{"formula": "L10 IrV", "sg": "P4/mmm, #123", "xc": "HSE12s", "density of states within about 0.4 eV of the Fermi level [states/eV per atom]": 0.778}